First-principles data

formula	space group	system	functional	remark	result
Hf2Ti3B2C3	Cm	+1% biaxial strain in the (010) plane, other dimensions held	PBE	-	average distance from each atom to its closest neighbor 2.226 angstrom; shortest C–X distance (X in the first shell) 2.154 angstrom; d_max from C to its first coordination shell 2.359 angstrom
MgCoTi2O6	R3	+3.6% uniaxial strain along [1-100], other dimensions held	PBE	-	average distance from each atom to its closest neighbor 1.929 angstrom; shortest O–X distance (X in the first shell) 1.881 angstrom; d_max from O to its first coordination shell 2.255 angstrom
GaAs	F-43m	on the lattice of GaP	r2SCAN	-	average distance from each atom to its closest neighbor 2.360 angstrom; mean As-site bond distance (CN = 4) 2.360 angstrom
W5MoN6	Pmm2	+2.25% shear strain between [010] and [001]	PBE	-	average distance from each atom to its closest neighbor 2.152 angstrom; shortest Mo–X distance (X in the first shell) 2.196 angstrom; d_max from Mo to its first coordination shell 2.535 angstrom
Cu3Au	Pm-3m	on the lattice of Ag3Au	PBEsol	-	average distance from each atom to its closest neighbor 2.868 angstrom; mean Cu-site bond distance (CN = 12) 2.868 angstrom
CuZnCr4O8	I-4m2	+3.6% biaxial strain in the (100) plane, other dimensions held	PBEsol	-	average distance from each atom to its closest neighbor 1.995 angstrom; shortest Zn–X distance (X in the first shell) 2.004 angstrom; d_max from Zn to its first coordination shell 2.029 angstrom
GaInN2	P4/mmm	on the lattice of GaScN2	PBE	-	average distance from each atom to its closest neighbor 2.203 angstrom; mean In-site bond distance (CN = 6) 2.209 angstrom
BaLaZn2Ge2	P-6m2	on the lattice of BaSrZn2Ge2	PBE	-	average distance from each atom to its closest neighbor 2.836 angstrom; mean La-site bond distance (CN = 12) 3.317 angstrom
NaLiIn2Te2	P-3m1	on the lattice of NaLiAu2Te2	PBE	-	average distance from each atom to its closest neighbor 2.992 angstrom; mean In-site bond distance (CN = 3) 2.934 angstrom
ScGaIn2O6	R3	+1.8% shear strain between [11-20] and [0001]	PBEsol	-	average distance from each atom to its closest neighbor 2.029 angstrom; shortest Ga–X distance (X in the first shell) 1.962 angstrom; d_max from Ga to its first coordination shell 2.112 angstrom
GeHfO3	Pm-3m	on the lattice of GeTiO3	PBE	-	average distance from each atom to its closest neighbor 2.099 angstrom; mean Hf-site bond distance (CN = 6) 1.939 angstrom
PtPdSi2	Pmn21	on the lattice of PtNiSi2	PBEsol	-	average distance from each atom to its closest neighbor 2.381 angstrom; mean Pd-site bond distance (CN = 10) 2.573 angstrom
CdCePd	P-62m	on the lattice of MgCePd	PBEsol	-	average distance from each atom to its closest neighbor 2.869 angstrom; mean Cd-site bond distance (CN = 12) 3.135 angstrom
SrPbAsBr	Pmm2	on the lattice of SrPbAsI	PBE+D3(BJ)	-	average distance from each atom to its closest neighbor 2.877 angstrom; mean Br-site bond distance (CN = 2) 2.960 angstrom
Ti2V2Mn2FeCo	P4mm	+2% uniaxial strain along [001], other dimensions held	PBEsol	-	average distance from each atom to its closest neighbor 2.484 angstrom; shortest Co–X distance (X in the first shell) 2.508 angstrom; d_max from Co to its first coordination shell 3.065 angstrom
A-lanthanum oxide	-	at 3 GPa	PBE	doubtful	average distance from each atom to its closest neighbor 2.434 angstrom
Ge3Si3P4As2	-	free-standing 2D crystal, +4% biaxial strain in its plane	PBEsol	-	average distance from each atom to its closest neighbor 2.350 angstrom; vertical distance between the top and bottom atoms 4.821 angstrom; shortest Si–X distance (X in the first shell) 2.283 angstrom; d_max from Si to its first coordination shell 2.491 angstrom
Li2HgBi	F-43m	on the lattice of Li2AuBi	r2SCAN	-	average distance from each atom to its closest neighbor 2.919 angstrom; mean Hg-site bond distance (CN = 8) 2.919 angstrom
GeSb (germanium antimonide)	Fm-3m	+3% biaxial strain in the (001) plane, other dimensions held	PBE	-	average distance from each atom to its closest neighbor 2.911 angstrom; shortest Ge–X distance (X in the first shell) 2.911 angstrom; d_max from Ge to its first coordination shell 2.998 angstrom
Mn2Co2N	Cmmm	+4.5% shear strain between [010] and [100]	PBEsol	-	average distance from each atom to its closest neighbor 1.880 angstrom; shortest N–X distance (X in the first shell) 1.857 angstrom; d_max from N to its first coordination shell 1.915 angstrom
Sr2HfTiO6	Pmm2	+3% biaxial strain in the (001) plane, other dimensions held	r2SCAN	-	average distance from each atom to its closest neighbor 2.127 angstrom; shortest Sr–X distance (X in the first shell) 2.726 angstrom; d_max from Sr to its first coordination shell 3.059 angstrom
GaB3N3As	Pmm2	on the lattice of GaB3N3P	PBE+D3(BJ)	-	average distance from each atom to its closest neighbor 1.545 angstrom; mean As-site bond distance (CN = 3) 1.838 angstrom
Pb2Ti2N3F3	Pmmm	on the lattice of Pb2Zr2N3F3	PBE	-	average distance from each atom to its closest neighbor 2.260 angstrom; mean Ti-site bond distance (CN = 6) 2.143 angstrom
TaSnSe4	P2/m	+4.5% uniaxial strain along [001], other dimensions held	PBE+D3(BJ)	-	average distance from each atom to its closest neighbor 2.635 angstrom; shortest Se–X distance (X in the first shell) 2.604 angstrom; d_max from Se to its first coordination shell 2.881 angstrom
GaAl2Bi3	Imm2	on the lattice of GaAl2Sb3	r2SCAN	-	average distance from each atom to its closest neighbor 2.668 angstrom; mean Bi-site bond distance (CN = 4) 2.671 angstrom
CdZnNbVO7	P1	-3% biaxial strain in the (001) plane, other dimensions held	PBE	-	average distance from each atom to its closest neighbor 1.814 angstrom; shortest Nb–X distance (X in the first shell) 1.834 angstrom; d_max from Nb to its first coordination shell 1.934 angstrom
YAg2GaH8	I-4	on the lattice of YAg2AlH8	PBEsol	doubtful	average distance from each atom to its closest neighbor 1.804 angstrom; mean Ga-site bond distance (CN = 4) 1.667 angstrom
CoNiCu2	Pmm2	+1.5% uniaxial strain along [001], other dimensions held	PBE	-	average distance from each atom to its closest neighbor 2.491 angstrom; shortest Co–X distance (X in the first shell) 2.491 angstrom; d_max from Co to its first coordination shell 2.571 angstrom
CaHfAsBr	Pmm2	on the lattice of CaTiAsBr	PBEsol	-	average distance from each atom to its closest neighbor 2.678 angstrom; mean Hf-site bond distance (CN = 6) 2.828 angstrom
Ba2PbHfO6	Fm-3m	on the lattice of Ba2PbTiO6	PBEsol	-	average distance from each atom to its closest neighbor 2.203 angstrom; mean Hf-site bond distance (CN = 6) 2.015 angstrom
Ga3AlN4	Pm	+2% biaxial strain in the (001) plane, other dimensions held	PBEsol	-	average distance from each atom to its closest neighbor 1.941 angstrom; shortest Ga–X distance (X in the first shell) 1.954 angstrom; d_max from Ga to its first coordination shell 1.995 angstrom
MnVSb2Br2	Pm	on the lattice of MnVAs2Br2	PBEsol	-	average distance from each atom to its closest neighbor 2.467 angstrom; mean Sb-site bond distance (CN = 3) 2.545 angstrom